crystal	space group	case	functional	Seebeck coefficient at 300 K and a carrier concentration of 1e+18 cm⁻³ [μV/K]	Seebeck coefficient at 300 K and a carrier concentration of 1e+19 cm⁻³ [μV/K]	Seebeck coefficient at 300 K and a carrier concentration of 1e+20 cm⁻³ [μV/K]	Seebeck coefficient at 300 K and a carrier concentration of 1e+21 cm⁻³ [μV/K]
Sr3Ti2O5F4	I4/mmm	holes	r2SCAN+SOC	596	399	208	53